Computed values

Calculations on B2 NiAl in Pm-3m with PET-OMAD-S (machine-learned potential) yield a Debye temperature from elastic constants of 467.8 K.
Calculations on La2LuScO6 in P-6m2, hexagonal with PBEsol yield a Debye temperature from elastic constants of 412.7 K.
Calculations on cubic zirconia in Fm-3m, cubic with rigid-ion Morse (force field) yield a Debye temperature from elastic constants of 761.5 K.
Calculations on Sc3Y2GaN6 in R3 with PBE yield a Debye temperature from elastic constants of 458.6 K.
Calculations on ordered Al0.2Ga0.8As in I-4, tetragonal with PET-OMat-S+D3(BJ) (machine-learned potential) yield a Debye temperature from elastic constants of 330.4 K.
Calculations on MoSb in P-6m2, hexagonal with PBE yield a Debye temperature from elastic constants of 348.2 K.
With PBE, we obtain for CdBeSSe in P3m1 a Debye temperature from elastic constants of 271.0 K.
With PBE, we obtain for Sc2InN3 in Immm, orthorhombic a Debye temperature from elastic constants of 655.8 K.